We ran r2SCAN on Y2RuIr3Ga4 (P-4m2) and found that its interband ε2 (3 eV) is 12 and its interband ε2 (5 eV) is 7.5.

When La2NiPtC (P4/mmm, no. 123) is calculated with r2SCAN, the interband ε2 (3 eV) is 9.7 and the interband ε2 (5 eV) is 7.8.

When Nb5Se4 (I4/m) is calculated with r2SCAN, the states at the Fermi level per eV per atom of its element (Nb 4d) is 0.81 and the states at the Fermi level per eV per atom of its element (Se 4p) is 0.12.

When Mo5CrGa2 (P-4m2, no. 115) is calculated with r2SCAN, the mean interband ε2 from 800 to 2500 nm is 52.

When Hf4C3 (R-3m, no. 166) is calculated with r2SCAN, the electrons per atom (filled shells, Hf 5d) is 2.8, the electrons per atom (filled shells, C 2p) is 3.4 and the band centre from the Fermi level (filled shells, C 2p) is -3.21 eV.

We ran r2SCAN on La2Ni4RhSb3 (P-4m2, no. 115) and found that its electrons per atom (filled shells, Rh 4d) is 8.5, its band centre from the Fermi level (filled shells, Rh 4d) is -2.05 eV, its electrons per atom (filled shells, Sb 5s) is 1.5, its band centre from the Fermi level (filled shells, Sb 5s) is -10.20 eV, its electrons per atom (filled shells, Sb 5p) is 3.6 and its band centre from the Fermi level (filled shells, Sb 5p) is -3.75 eV.

When C2H7N (P21/c) is calculated with r2SCAN+rVV10 (remark: elastically unstable), the elastic constant (C46) is -4.9 GPa.

We ran r2SCAN on TaVSn (Cmcm, no. 63) and found that its nearest neighbours (Ta–V) is 2.82 Å and its nearest neighbours (V–Sn) is 2.85 Å.